{"formula": "Al₂Au₂Sr", "sg": "I4/mmm, tetragonal", "case": "(1 0 0) surface plane, slab thickness = 4.3 Å", "xc": "v2-sregTM", "DOS near EF (about ±0.2 eV) [states/eV per atom]": 0.844}
{"formula": "RuW₄V₅", "case": "(101)-oriented slab, ~9 Å thick ({510} of the parent cubic lattice), outermost V replaced by Nb", "xc": "r²SCAN", "DOS near EF (about ±0.2 eV) [states/eV per atom]": 0.853}
{"formula": "CoNb₂", "sg": "I4/mcm, tetragonal", "case": "(1 0 1) surface plane, slab thickness = 9.6 Å", "xc": "MS-B86bl", "DOS near EF (about ±0.2 eV) [states/eV per atom]": 1.103}
{"formula": "MoWZrN₂", "sg": "Cc, monoclinic", "xc": "TM", "DOS near EF (about ±0.2 eV) [states/eV per atom]": 0.420}
{"formula": "NiWTi₂", "sg": "P4/mmm, tetragonal", "case": "(1 1 0) surface plane, slab thickness = 8.8 Å", "xc": "r2SCAN+rVV10", "DOS near EF (about ±0.2 eV) [states/eV per atom]": 1.139}
{"formula": "Bi₂Zn₂Ba", "sg": "I4/mmm, tetragonal", "case": "(1 0 0) surface plane, slab thickness = 7.5 Å", "xc": "GGA-PBEsol", "remark": "doubtful", "DOS near EF (about ±0.2 eV) [states/eV per atom]": 0.315}
{"formula": "Ir₅Fe", "sg": "Cm, monoclinic", "case": "(0 1 0) surface plane, slab thickness = 6.8 Å", "xc": "HSE", "DOS near EF (about ±0.2 eV) [states/eV per atom]": 0.582, "degree of spin polarisation around EF [%]": -13.28, "largest on-site spin moment [μ_B]": 3.664}
{"formula": "Pd₄P", "sg": "I4₁/a, tetragonal", "xc": "r2SCAN+SOC", "DOS near EF (about ±0.2 eV) [states/eV per atom]": 0.395}
{"formula": "TaHfC₂", "sg": "P4/nmm, tetragonal", "xc": "optB88-vdW", "DOS near EF (about ±0.2 eV) [states/eV per atom]": 0.269}
{"formula": "Ti2VSi2Ge", "sg": "Cmmm", "xc": "GGA-PBEsol", "DOS near EF (about ±0.2 eV) [states/eV per atom]": 0.603, "Hill-averaged shear modulus GH [GPa]": 51.49, "Young's modulus (Voigt–Reuss–Hill average) [GPa]": 138.4, "Poisson's ratio (Hill)": 0.344, "polycrystalline P-wave velocity [km/s]": 6.319, "transverse wave speed cT in a polycrystalline solid [km/s]": 3.080}
{"formula": "Hf₅C₄N", "sg": "I4/m, tetragonal", "case": "(0 0 1) surface plane, slab thickness = 4.6 Å", "xc": "r²SCAN", "DOS near EF (about ±0.2 eV) [states/eV per atom]": 0.240}
{"formula": "Hf₄C₃", "sg": "R3̄m, rhombohedral", "case": "(101̄1) surface plane, slab thickness = 11.3 Å", "xc": "GGA-PBEsol", "DOS near EF (about ±0.2 eV) [states/eV per atom]": 0.686}
{"formula": "InTi₄C₂P", "sg": "P6̄m2, hexagonal", "case": "(112̄0) surface plane, slab thickness = 4.7 Å", "xc": "GGA-PBEsol", "DOS near EF (about ±0.2 eV) [states/eV per atom]": 0.687}
{"formula": "Fe3Pt2Ni", "sg": "P4/mmm", "xc": "vdW-DF-cx", "DOS near EF (about ±0.2 eV) [states/eV per atom]": 0.758, "degree of spin polarisation around EF [%]": -52.86, "largest on-site spin moment [μ_B]": 2.868}
{"formula": "NiBaSi", "sg": "Cmce, orthorhombic", "case": "(0 0 1) surface plane, slab thickness = 11.3 Å", "xc": "r²SCAN", "DOS near EF (about ±0.2 eV) [states/eV per atom]": 0.790}
{"formula": "ScZnIn2", "case": "(001) film, about 7 Å thick ({0001} on the underlying hexagonal axes), with Mg for the outermost In", "xc": "HSE", "DOS near EF (about ±0.2 eV) [states/eV per atom]": 0.530}